DFT (r2SCAN) predicts that CuAlCr4S8 (F-43m, #216) (+0.75% isotropic strain within the (001) plane) has a net magnetic moment of 0.86 μB per atom.
DFT (LDA) gives MnPtNi6 (Pmm2, #25) (lattice fixed to that of MnCoNi6) a net magnetic moment of 0.81 μB per atom.